Simulation summary

r²SCAN run on Cs2CaBrClI2 in Immm finished: static dielectric constant = 6.4
r²SCAN run on Na4AuBr2Cl in P2/m finished: static dielectric constant = 6.9
GGA-PBEsol run on potassium sodium arsenide (K2NaAs) in F-43m (remark: doubtful) finished: static dielectric constant = 19.0
r2SCAN+D4 run on CaIrO3-type MgSiO3, +1% [010] uniaxial strain finished: static dielectric constant = 14.1; vs measured: unstrained MgSiO3 (phase not stated): static permittivity 6 (ceramic, at 1 MHz)